* amorphous InGaZnO4, O atom (neighbours Ga at 1.79 Å (which has 4 O), Zn at 1.90 Å (5 O), Zn at 2.05 Å (5 O)), defect-free, quenched sample 3, 1 eV broadening, energy scale calibrated to ZnO's measured peak: r2SCAN with a full core hole (remark: not checked against measurements; a learned potential made the glass) σ_peak (O K-edge absorption, 1st of 4 peaks) 0.92 Mb, O K-edge XANES peak height (absolute cross section, 2nd of 4 peaks) 0.71 Mb, σ_peak (O K-edge XAS, peak 3 of 4) 0.44 Mb, σ_peak (O K-edge, peak 4 of 4) 0.49 Mb